Computed values

When the (110) face of cubic TiPdSi (F-43m) (10.3 Å slab) is calculated with PBEsol, the E<sub>vac</sub> − E<sub>CBM</sub> is 4.06 eV. We ran WC on rhombohedral LiCo<sub>3</sub>Fe<sub>3</sub>Si<sub>3</sub>Ge (R3m) (remark: doubtful: it includes the strain energy of another functional's geometry) and found that its E<sub>mix</sub> (ref. LiCo<sub>3</sub>Fe<sub>3</sub>Ge<sub>4</sub> and LiCo<sub>3</sub>Fe<sub>3</sub>Si<sub>4</sub>, both R3m) is 1.22 meV/atom. When the (110) surface of B2 TiZn (Pm-3m) (13.2 Å film) is calculated with PBEsol, the surface energy per unit area is 2.13 J m-2. When the (11-20) face of trigonal ScAlN<sub>2</sub> (P3m1) (5.0 Å slab) is calculated with PBEsol, the surface energy per unit area is 1.72 J m-2. We ran PBE on the (11-20) face of rhombohedral In<sub>2</sub>Al<sub>3</sub>Sb<sub>5</sub> (R3m) (9.0 Å slab) and found that its surface energy per unit area is 0.42 J m-2. When the (110) face of cubic HgTe (F-43m) (9.2 Å slab) is calculated with HSE06, the calculated smallest direct gap is 1.247 eV. As measured, bulk HgTe (zincblende, F-43m) has a band gap of 0.0 eV (298 K, zero-gap, direct). We ran rev-vdW-DF2 on trigonal W<sub>3</sub>MoSSe<sub>7</sub> (P3m1) and found that its a-axis length is 3.285 Å and its lattice parameter c is 25.99 Å. When the (110) face of tetragonal Nb<sub>2</sub>WCrN<sub>2</sub> (P4mm) (6.5 Å slab) is calculated with PBE (remark: doubtful), the E<sub>vac</sub> − E<sub>F</sub> is 3.81 eV.